the H-transfer step from adsorbed CH3CHCH2 to the Ru(0001) surface, CH3CHCH2* → CH3CHCH* + H* was studied in harmonic transition-state theory on r²SCAN+rVV10//rev-vdW-DF2 (remark: the same calculation in rev-vdW-DF2 missed its lab check on barriers), where its 200 °C forward rate constant, log10(k/s⁻¹) equals 11.6, its 300 °C forward rate constant, log10(k/s⁻¹) equals 11.9, its 400 °C forward rate constant, log10(k/s⁻¹) equals 12.1, its log10(k_rev/s⁻¹) at 300 °C, per site at unit coverages equals 7.4 and its log10 of the reaction probability per gas-surface collision at 300 °C equals 0.0. a single N-for-O substitution in an amorphous InGaZnO4 model obtained by cooling at 270 K ps⁻¹ (E_F = E_CBM, chemical potentials from ½N2 and ½O2, O site with bonds of 1.90 Å to Ga, 1.98 and 2.05 Å to Zn and 2.19 Å to In before substitution) was studied in DD-PBE0 (remark: a learned potential made the glass; not checked against measurements, and a related check on crystals missed; one site in one model), where its defect formation energy, q = +1 equals 6.02 eV and its defect formation energy, q = -1 equals 3.55 eV. Within RPBE//rev-vdW-DF2, the reaction N2* → 2 N* on N-terminated ε-TaN(10-11) is found to have an E_a from the adsorbed reactant of 1.03 eV and an apparent activation energy relative to the gas-phase reactant of 0.10 eV. the elementary step HCO* → CH* + O* at the Al/Ir-terminated (110) surface of IrAl was studied in RPBE//rev-vdW-DF2 (remark: not checked against measurements), where its ΔE of reaction with adsorbates at infinite separation equals 0.22 eV.